## Mo4Se7S, neutral Se vacancy (site 1 of 3) in a sheet, 36-atom cell
r²SCAN results
remark: doubtful
electron affinity: 4.33 eV